{"formula": "Ca5Ge3O11", "sg": "P-1", "case": "Ge_Ca center, 2i site at (0.29, 0.7, 0.0), under the growth conditions most favorable for the defect", "xc": "r²SCAN with HSE06 band edges", "remark": "further charges may be stable", "defect formation energy ΔH_D,q (q = +2, E_F = E_V) [eV]": -4.28, "defect formation energy ΔH_D,q (q = +1, E_F = E_V) [eV]": -0.99, "defect formation energy ΔH_D,q (q = 0, E_F = E_V) [eV]": 1.58}